We ran GGA-PBEsol on Zr2HfSc (space group Pnma) and found that its elastic Debye temperature θD is 299.4 K.
When a neutral O monovacancy (V_O) (site 4 of 4) in Ti2PbBaO6 (space group Amm2) (supercell size: 30 atoms) is calculated with GGA-PBEsol, the largest host-atom relaxation distance is 0.493 Å.
When vanadium-site Pb (Pb_V) in scheelite-type lutetium vanadate (space group I41/a) (1 out of 4) is calculated with mBEEF, the total spin moment ms of the cell is 1 μB and the maximum spin magnetic moment on a single atom is 0.173 μB.
When a (11-20)-oriented surface of Al4Cu3 (space group R3m) (6.8 Å thick film) is calculated with r²SCAN (remark: doubtful), the DOS near EF (about ±0.2 eV) is 0.426 states/eV per atom.
When neutral antisite Al on the Ti sublattice (Al_Ti) (14-fold site) in Al2Ti6P (space group P-62m) (supercell size: 54 atoms) is calculated with HSE, the DOS near EF (about ±0.4 eV) is 0.543 states/eV per atom.
We ran AM05 on a (1 0 0)-oriented surface of AgBaSF (space group P4/nmm) (4.2 Å thick film) and found that its ionization potential is 4.15 eV.
When a (1 1 0)-oriented surface of CuY2Ca (space group P4/mmm) (9.9 Å thick film) is calculated with HSE, the workfunction is 2.94 eV.
When neutral antisite In on the Al sublattice (In_Al) (next to 4 As) in Al4In4P3As5 (space group Cm) (32-atom supercell, elemental reference states) is calculated with r²SCAN, the E_f is 0.68 eV.
When a (1 0 0)-oriented surface of GaZn8Ag2 (space group C2/m) (6.7 Å thick film) is calculated with r²SCAN, the workfunction is 4.42 eV.
When Hf3TiSe5Te3 (space group P3m1) is calculated with HSE03, the DOS near EF (about ±0.4 eV) is 0.206 states/eV per atom.
When Rb2GeBr2I2 (space group I4/mmm) is calculated with PET-OMat-S+D3(BJ) (machine-learned potential), the elastic stiffness constant C44 is 2.15 GPa, the ν_VRH is 0.330, the longitudinal wave velocity of the polycrystalline aggregate is 2.511 km s⁻¹, the aggregate shear-wave velocity VS is 1.266 km s⁻¹ and the elastic Debye temperature θD is 124.5 K.
When SnInPd4Ca2 (space group P-3m1) is calculated with GGA-PBEsol, the B0 is 79 GPa.
We ran GGA-PBEsol on a neutral Sb vacancy in CsK2Cu3Sb2 (space group R-3m) (32-atom cell) (remark: doubtful) and found that its total spin moment ms of the cell is 0.494 μB and its maximum spin magnetic moment on a single atom is 0.018 μB.
We ran rVV10 on a two-dimensional structure of SnHf2SSe5 (space group Cm) (layer number N = 1) and found that its enthalpy of formation is -0.86 eV per atom.
When a (1 0 0)-oriented surface of GaCu2BaS4 (space group I-42m) (9.5 Å thick film) is calculated with r²SCAN, the mean nearest-neighbour (NN) spacing is 2.355 Å and the minimum atomic pair distance r_min is 2.196 Å.
When Pt-site Cu (Cu_Pt) in fluorite-type Sn2Pt (space group Fm-3m) (Cu doping level: 25%) is calculated with LDA+SOC (remark: doubtful), the DOS near EF (about ±0.4 eV) is 0.414 states/eV per atom.
When Ba2Se3S (space group P1) is calculated with HSE, the calculated width of the largest electronic gap close to EF is 1.763 eV and the calculated E_LUMO − E_HOMO is 1.763 eV.
When a (0 0 1)-oriented surface of AgPdSc (space group Cmcm) (10.7 Å thick film) is calculated with SevenNet-0 (machine-learned potential), the surface energy is 1.11 J m⁻².
When ZnPt4Fe (space group P4/mmm) is calculated with HSE03, the magnetic moment is 0.68 μB/atom.
When Mn-site Mg (Mg_Mn) (site 1 of 2) in Mn2InBiO6 (space group R3) (1 out of 8) is calculated with r²SCAN, the ΔE_sub is -1.51 eV.
We ran r²SCAN on Pd3CrTi4 (space group P4/mmm) and found that its B0 is 166 GPa.
When Rh-site Co (Co_Rh) in Zn3PtRhIrY3 (space group P3) (1 out of 6) is calculated with GGA-PBEsol, the ΔE_sub is 1.25 eV.
We ran HSE on F-site Cl (Cl_F) in CsCl-type potassium fluoride (1 out of 16) and found that its unit-cell parameter a is 3.277 Å, its ⟨d⟩ from the doped site to its 8 NNs is 2.994 Å and its volumetric strain based on volume per atom is 4.777 %.
When a neutral As monovacancy (V_As) in Fr2AsOF5 (space group I4mm) (36-atom supercell, elemental reference states) is calculated with r²SCAN, the E_f is 11.97 eV.
We ran GGA-PBEsol on Pd-site In (In_Pd) in Cu3Ni4Pd (space group P2/c) (1 out of 4) (remark: doubtful: the average over energy may be far from the value at the Fermi level itself, and can even change the other way) and found that its spin polarisation near the Fermi level is -32.48 %.
When Bi-site Cd (Cd_Bi) in Bi3Zr4 (space group I-43d) (1 out of 12) is calculated with DFT-LDA, the DOS near EF (about ±0.4 eV) is 0.807 states/eV per atom.
When Pt7Rh2 (space group P-31m) is calculated with r²SCAN, the unit-cell parameter a is 4.788 Å, the unit cell dimension c is 6.776 Å, the density is 19.39 g/cm^3, the mean nearest-neighbour (NN) spacing is 2.745 Å and the minimum atomic pair distance r_min is 2.745 Å.
When In-site Cd (Cd_In) (next to 2 As and 2 P) in Ga2In3P4As (space group I-4m2) (1 out of 9) is calculated with r2SCAN+rVV10, the ΔE_sub is 1.04 eV.
When a neutral Pd-on-Ni antisite (11-fold site) in Zr3PdNi3As4 (space group Pm) (33-atom cell) is calculated with HSE, the DOS near EF (about ±0.4 eV) is 0.189 states/eV per atom.
When N-site S (S_N) (site 5 of 5) in W4V2CN5 (space group P3m1) (S doping level: 5%) is calculated with r²SCAN (remark: doubtful: the cells may differ in a second way, such as a distortion that only some of them made, so their differences needn't come from the stated change), the DOS near EF (about ±0.4 eV) is 0.264 states/eV per atom.
When NiPt3Cu12 (space group Im-3m) is calculated with DFT-LDA, the calculated E_gap is 0.00 eV.
When Bi-site Ti (Ti_Bi) (site 2 of 2) in Bi2Sr2O5 (space group Pnma) (1 out of 8) is calculated with HSE, the calculated E_LUMO − E_HOMO is 1.651 eV, the total spin moment ms of the cell is 1 μB and the maximum spin magnetic moment on a single atom is 0.404 μB.